Cd4HgS4Se (R3m)
functional: GGA-PBEsol
G_VRH: 16.59 GPa
aggregate Young's modulus Y (VRH): 45.50 GPa
elastic stiffness constant C11: 86.49 GPa
elastic stiffness constant C12: 47.39 GPa
elastic stiffness constant C13: 42.55 GPa
elastic stiffness constant C33: 92.54 GPa